{"formula": "gaseous InCl3(CO)", "case": "name: carbonyltrichloroindium", "xc": "binary-encounter-Bethe (BEB) theory on Hartree-Fock orbitals with an ωB97M-V threshold", "remark": "not checked against measurements", "⟨σ_ion v⟩ for Maxwellian electrons at kT_e = 2 eV [m³/s]": 2.3e-16, "⟨σ_ion v⟩ for Maxwellian electrons at kT_e = 3 eV [m³/s]": 2.4e-15, "⟨σ_ion v⟩ for Maxwellian electrons at kT_e = 5 eV [m³/s]": 1.8e-14, "⟨σ_ion v⟩ for Maxwellian electrons at kT_e = 10 eV [m³/s]": 9.9e-14}
{"formula": "gaseous NbO(OH)2", "case": "name: dihydroxooxoniobium", "xc": "binary-encounter-Bethe (BEB) theory on Hartree-Fock orbitals with an ωB97M-V threshold", "remark": "not checked against measurements; Hartree-Fock's electronic state may differ from DFT's", "⟨σ_ion v⟩ for Maxwellian electrons at kT_e = 2 eV [m³/s]": 2.5e-16, "⟨σ_ion v⟩ for Maxwellian electrons at kT_e = 3 eV [m³/s]": 1.7e-15, "⟨σ_ion v⟩ for Maxwellian electrons at kT_e = 5 eV [m³/s]": 1e-14, "⟨σ_ion v⟩ for Maxwellian electrons at kT_e = 10 eV [m³/s]": 5.5e-14}
{"formula": "gaseous RhI(CO)2", "case": "name: dicarbonyliodorhodium", "xc": "binary-encounter-Bethe (BEB) theory on Hartree-Fock orbitals with an ωB97M-V threshold", "remark": "not checked against measurements; Hartree-Fock's electronic state may differ from DFT's", "⟨σ_ion v⟩ for Maxwellian electrons at kT_e = 2 eV [m³/s]": 7.5e-16, "⟨σ_ion v⟩ for Maxwellian electrons at kT_e = 3 eV [m³/s]": 4.9e-15, "⟨σ_ion v⟩ for Maxwellian electrons at kT_e = 5 eV [m³/s]": 2.6e-14, "⟨σ_ion v⟩ for Maxwellian electrons at kT_e = 10 eV [m³/s]": 1.1e-13}
{"formula": "gaseous TiF4(SMe2)", "case": "name: (dimethyl sulfide)tetrafluorotitanium", "xc": "binary-encounter-Bethe (BEB) theory on Hartree-Fock orbitals with an ωB97M-V threshold", "remark": "not checked against measurements; Hartree-Fock's electronic state may differ from DFT's", "⟨σ_ion v⟩ for Maxwellian electrons at kT_e = 2 eV [m³/s]": 1.6e-16, "⟨σ_ion v⟩ for Maxwellian electrons at kT_e = 3 eV [m³/s]": 1.4e-15, "⟨σ_ion v⟩ for Maxwellian electrons at kT_e = 5 eV [m³/s]": 1.1e-14, "⟨σ_ion v⟩ for Maxwellian electrons at kT_e = 10 eV [m³/s]": 7.4e-14}
{"formula": "gaseous SiCl3(OiPr)", "case": "name: trichloro(isopropoxy)silane", "xc": "binary-encounter-Bethe (BEB) theory on Hartree-Fock orbitals with an ωB97M-V threshold", "remark": "not checked against measurements", "⟨σ_ion v⟩ for Maxwellian electrons at kT_e = 2 eV [m³/s]": 2.4e-16, "⟨σ_ion v⟩ for Maxwellian electrons at kT_e = 3 eV [m³/s]": 2.6e-15, "⟨σ_ion v⟩ for Maxwellian electrons at kT_e = 5 eV [m³/s]": 2.1e-14, "⟨σ_ion v⟩ for Maxwellian electrons at kT_e = 10 eV [m³/s]": 1.3e-13}
{"formula": "gaseous IrMeCl", "case": "name: chloro(methyl)iridium", "xc": "binary-encounter-Bethe (BEB) theory on Hartree-Fock orbitals with an ωB97M-V threshold", "remark": "not checked against measurements; its ionization threshold is unsure; Hartree-Fock's electronic state may differ from DFT's; a ground state's spin is unsure", "⟨σ_ion v⟩ for Maxwellian electrons at kT_e = 2 eV [m³/s]": 3.4e-16, "⟨σ_ion v⟩ for Maxwellian electrons at kT_e = 3 eV [m³/s]": 2.7e-15, "⟨σ_ion v⟩ for Maxwellian electrons at kT_e = 5 eV [m³/s]": 1.7e-14, "⟨σ_ion v⟩ for Maxwellian electrons at kT_e = 10 eV [m³/s]": 8.7e-14}
{"formula": "gaseous Co(CO)2(NO)(CNMe)", "case": "name: dicarbonyl(methyl isocyanide)(nitrosyl)cobalt", "xc": "binary-encounter-Bethe (BEB) theory on Hartree-Fock orbitals with an ωB97M-V threshold", "remark": "not checked against measurements; its ionization threshold is unsure; Hartree-Fock's electronic state may differ from DFT's; spin-contaminated", "⟨σ_ion v⟩ for Maxwellian electrons at kT_e = 2 eV [m³/s]": 4e-16, "⟨σ_ion v⟩ for Maxwellian electrons at kT_e = 3 eV [m³/s]": 2.4e-15, "⟨σ_ion v⟩ for Maxwellian electrons at kT_e = 5 eV [m³/s]": 1.5e-14, "⟨σ_ion v⟩ for Maxwellian electrons at kT_e = 10 eV [m³/s]": 8.3e-14}
{"formula": "gaseous Si2Me6", "case": "name: hexamethyldisilane", "xc": "binary-encounter-Bethe (BEB) theory on Hartree-Fock orbitals with an ωB97M-V threshold", "remark": "not checked against measurements", "⟨σ_ion v⟩ for Maxwellian electrons at kT_e = 2 eV [m³/s]": 6e-16, "⟨σ_ion v⟩ for Maxwellian electrons at kT_e = 3 eV [m³/s]": 4.7e-15, "⟨σ_ion v⟩ for Maxwellian electrons at kT_e = 5 eV [m³/s]": 3.1e-14, "⟨σ_ion v⟩ for Maxwellian electrons at kT_e = 10 eV [m³/s]": 1.7e-13}
{"formula": "gaseous GaMeF", "case": "name: fluoro(methyl)gallium", "xc": "binary-encounter-Bethe (BEB) theory on Hartree-Fock orbitals with an ωB97M-V threshold", "remark": "not checked against measurements", "⟨σ_ion v⟩ for Maxwellian electrons at kT_e = 2 eV [m³/s]": 2.2e-16, "⟨σ_ion v⟩ for Maxwellian electrons at kT_e = 3 eV [m³/s]": 1.4e-15, "⟨σ_ion v⟩ for Maxwellian electrons at kT_e = 5 eV [m³/s]": 8.3e-15, "⟨σ_ion v⟩ for Maxwellian electrons at kT_e = 10 eV [m³/s]": 4.2e-14}
{"formula": "gaseous Te(SiH3)2", "case": "name: bis(silyl)tellurium", "xc": "binary-encounter-Bethe (BEB) theory on Hartree-Fock orbitals with an ωB97M-V threshold", "remark": "not checked against measurements", "⟨σ_ion v⟩ for Maxwellian electrons at kT_e = 2 eV [m³/s]": 7.8e-16, "⟨σ_ion v⟩ for Maxwellian electrons at kT_e = 3 eV [m³/s]": 5.1e-15, "⟨σ_ion v⟩ for Maxwellian electrons at kT_e = 5 eV [m³/s]": 2.8e-14, "⟨σ_ion v⟩ for Maxwellian electrons at kT_e = 10 eV [m³/s]": 1.2e-13}
{"formula": "gaseous LaHEt2", "case": "name: diethylhydridolanthanum", "xc": "binary-encounter-Bethe (BEB) theory on Hartree-Fock orbitals with an ωB97M-V threshold", "remark": "not checked against measurements; Hartree-Fock's electronic state may differ from DFT's", "⟨σ_ion v⟩ for Maxwellian electrons at kT_e = 2 eV [m³/s]": 1.4e-15, "⟨σ_ion v⟩ for Maxwellian electrons at kT_e = 3 eV [m³/s]": 7.9e-15, "⟨σ_ion v⟩ for Maxwellian electrons at kT_e = 5 eV [m³/s]": 3.7e-14, "⟨σ_ion v⟩ for Maxwellian electrons at kT_e = 10 eV [m³/s]": 1.5e-13}
{"formula": "gaseous ZnCl(iPr-amd)", "case": "name: chloro(N,N'-diisopropylacetamidinato)zinc", "xc": "binary-encounter-Bethe (BEB) theory on Hartree-Fock orbitals with an ωB97M-V threshold", "remark": "not checked against measurements", "⟨σ_ion v⟩ for Maxwellian electrons at kT_e = 2 eV [m³/s]": 6.9e-16, "⟨σ_ion v⟩ for Maxwellian electrons at kT_e = 3 eV [m³/s]": 5.1e-15, "⟨σ_ion v⟩ for Maxwellian electrons at kT_e = 5 eV [m³/s]": 3.4e-14, "⟨σ_ion v⟩ for Maxwellian electrons at kT_e = 10 eV [m³/s]": 1.9e-13}
{"formula": "gaseous HfI", "case": "name: hafnium monoiodide", "xc": "binary-encounter-Bethe (BEB) theory on Hartree-Fock orbitals with an ωB97M-V threshold", "remark": "not checked against measurements; its ionization threshold is unsure; Hartree-Fock's electronic state may differ from DFT's", "⟨σ_ion v⟩ for Maxwellian electrons at kT_e = 2 eV [m³/s]": 1.6e-15, "⟨σ_ion v⟩ for Maxwellian electrons at kT_e = 3 eV [m³/s]": 8.1e-15, "⟨σ_ion v⟩ for Maxwellian electrons at kT_e = 5 eV [m³/s]": 3.5e-14, "⟨σ_ion v⟩ for Maxwellian electrons at kT_e = 10 eV [m³/s]": 1.2e-13}
{"formula": "gaseous HfCl4(SMe2)", "case": "name: tetrachloro(dimethyl sulfide)hafnium", "xc": "binary-encounter-Bethe (BEB) theory on Hartree-Fock orbitals with an ωB97M-V threshold", "remark": "not checked against measurements; Hartree-Fock's electronic state may differ from DFT's", "⟨σ_ion v⟩ for Maxwellian electrons at kT_e = 2 eV [m³/s]": 3.7e-16, "⟨σ_ion v⟩ for Maxwellian electrons at kT_e = 3 eV [m³/s]": 3.8e-15, "⟨σ_ion v⟩ for Maxwellian electrons at kT_e = 5 eV [m³/s]": 2.9e-14, "⟨σ_ion v⟩ for Maxwellian electrons at kT_e = 10 eV [m³/s]": 1.6e-13}
{"formula": "gaseous Ir(SiH3)", "case": "name: (silyl)iridium", "xc": "binary-encounter-Bethe (BEB) theory on Hartree-Fock orbitals with an ωB97M-V threshold", "remark": "not checked against measurements; Hartree-Fock's electronic state may differ from DFT's", "⟨σ_ion v⟩ for Maxwellian electrons at kT_e = 2 eV [m³/s]": 5.4e-16, "⟨σ_ion v⟩ for Maxwellian electrons at kT_e = 3 eV [m³/s]": 3.8e-15, "⟨σ_ion v⟩ for Maxwellian electrons at kT_e = 5 eV [m³/s]": 2.1e-14, "⟨σ_ion v⟩ for Maxwellian electrons at kT_e = 10 eV [m³/s]": 9.6e-14}
{"formula": "gaseous MnO2Cl", "case": "name: chlorodioxomanganese", "xc": "binary-encounter-Bethe (BEB) theory on Hartree-Fock orbitals with an ωB97M-V threshold", "remark": "not checked against measurements; its ionization threshold is unsure; Hartree-Fock's electronic state may differ from DFT's; a ground state's spin is unsure", "⟨σ_ion v⟩ for Maxwellian electrons at kT_e = 2 eV [m³/s]": 9e-17, "⟨σ_ion v⟩ for Maxwellian electrons at kT_e = 3 eV [m³/s]": 9.5e-16, "⟨σ_ion v⟩ for Maxwellian electrons at kT_e = 5 eV [m³/s]": 7.6e-15, "⟨σ_ion v⟩ for Maxwellian electrons at kT_e = 10 eV [m³/s]": 4.6e-14}
{"formula": "gaseous AlCl(OH2)", "case": "name: aquachloroaluminium", "xc": "binary-encounter-Bethe (BEB) theory on Hartree-Fock orbitals with an ωB97M-V threshold", "remark": "not checked against measurements", "⟨σ_ion v⟩ for Maxwellian electrons at kT_e = 2 eV [m³/s]": 6.3e-16, "⟨σ_ion v⟩ for Maxwellian electrons at kT_e = 3 eV [m³/s]": 3.8e-15, "⟨σ_ion v⟩ for Maxwellian electrons at kT_e = 5 eV [m³/s]": 1.9e-14, "⟨σ_ion v⟩ for Maxwellian electrons at kT_e = 10 eV [m³/s]": 7.9e-14}
{"formula": "gaseous TiMeF3", "case": "name: trifluoro(methyl)titanium", "xc": "binary-encounter-Bethe (BEB) theory on Hartree-Fock orbitals with an ωB97M-V threshold", "remark": "not checked against measurements; Hartree-Fock's electronic state may differ from DFT's", "⟨σ_ion v⟩ for Maxwellian electrons at kT_e = 2 eV [m³/s]": 5.1e-17, "⟨σ_ion v⟩ for Maxwellian electrons at kT_e = 3 eV [m³/s]": 5.8e-16, "⟨σ_ion v⟩ for Maxwellian electrons at kT_e = 5 eV [m³/s]": 5.3e-15, "⟨σ_ion v⟩ for Maxwellian electrons at kT_e = 10 eV [m³/s]": 3.8e-14}
{"formula": "gaseous CHF=CH", "case": "name: 2-fluorovinyl radical", "xc": "binary-encounter-Bethe (BEB) theory on Hartree-Fock orbitals with an ωB97M-V threshold", "remark": "not checked against measurements", "⟨σ_ion v⟩ for Maxwellian electrons at kT_e = 2 eV [m³/s]": 7.1e-17, "⟨σ_ion v⟩ for Maxwellian electrons at kT_e = 3 eV [m³/s]": 6.4e-16, "⟨σ_ion v⟩ for Maxwellian electrons at kT_e = 5 eV [m³/s]": 4.7e-15, "⟨σ_ion v⟩ for Maxwellian electrons at kT_e = 10 eV [m³/s]": 2.8e-14}
{"formula": "gaseous Sn(O2CH)2", "case": "name: bis(formato)tin", "xc": "binary-encounter-Bethe (BEB) theory on Hartree-Fock orbitals with an ωB97M-V threshold", "remark": "not checked against measurements", "⟨σ_ion v⟩ for Maxwellian electrons at kT_e = 2 eV [m³/s]": 2e-16, "⟨σ_ion v⟩ for Maxwellian electrons at kT_e = 3 eV [m³/s]": 1.7e-15, "⟨σ_ion v⟩ for Maxwellian electrons at kT_e = 5 eV [m³/s]": 1.2e-14, "⟨σ_ion v⟩ for Maxwellian electrons at kT_e = 10 eV [m³/s]": 6.8e-14}
{"formula": "gaseous tfac", "case": "name: the neutral radical of the trifluoroacetylacetonato ligand", "xc": "binary-encounter-Bethe (BEB) theory on Hartree-Fock orbitals with an ωB97M-V threshold", "remark": "not checked against measurements", "⟨σ_ion v⟩ for Maxwellian electrons at kT_e = 2 eV [m³/s]": 7.6e-17, "⟨σ_ion v⟩ for Maxwellian electrons at kT_e = 3 eV [m³/s]": 8.8e-16, "⟨σ_ion v⟩ for Maxwellian electrons at kT_e = 5 eV [m³/s]": 8.2e-15, "⟨σ_ion v⟩ for Maxwellian electrons at kT_e = 10 eV [m³/s]": 6e-14}
{"formula": "gaseous Fe(CO)3(N2)", "case": "name: tricarbonyl(dinitrogen)iron", "xc": "binary-encounter-Bethe (BEB) theory on Hartree-Fock orbitals with an ωB97M-V threshold", "remark": "not checked against measurements; Hartree-Fock's electronic state may differ from DFT's", "⟨σ_ion v⟩ for Maxwellian electrons at kT_e = 2 eV [m³/s]": 4.8e-16, "⟨σ_ion v⟩ for Maxwellian electrons at kT_e = 3 eV [m³/s]": 2.5e-15, "⟨σ_ion v⟩ for Maxwellian electrons at kT_e = 5 eV [m³/s]": 1.3e-14, "⟨σ_ion v⟩ for Maxwellian electrons at kT_e = 10 eV [m³/s]": 7e-14}
{"formula": "gaseous Ta(SiMe3)F4", "case": "name: tetrafluoro(trimethylsilyl)tantalum", "xc": "binary-encounter-Bethe (BEB) theory on Hartree-Fock orbitals with an ωB97M-V threshold", "remark": "not checked against measurements; Hartree-Fock's electronic state may differ from DFT's", "⟨σ_ion v⟩ for Maxwellian electrons at kT_e = 2 eV [m³/s]": 2.4e-16, "⟨σ_ion v⟩ for Maxwellian electrons at kT_e = 3 eV [m³/s]": 2.2e-15, "⟨σ_ion v⟩ for Maxwellian electrons at kT_e = 5 eV [m³/s]": 1.6e-14, "⟨σ_ion v⟩ for Maxwellian electrons at kT_e = 10 eV [m³/s]": 1e-13}
{"formula": "gaseous BCl2I", "case": "name: dichloroiodoborane", "xc": "binary-encounter-Bethe (BEB) theory on Hartree-Fock orbitals with an ωB97M-V threshold", "remark": "not checked against measurements", "⟨σ_ion v⟩ for Maxwellian electrons at kT_e = 2 eV [m³/s]": 3.6e-16, "⟨σ_ion v⟩ for Maxwellian electrons at kT_e = 3 eV [m³/s]": 2.9e-15, "⟨σ_ion v⟩ for Maxwellian electrons at kT_e = 5 eV [m³/s]": 1.9e-14, "⟨σ_ion v⟩ for Maxwellian electrons at kT_e = 10 eV [m³/s]": 9.4e-14}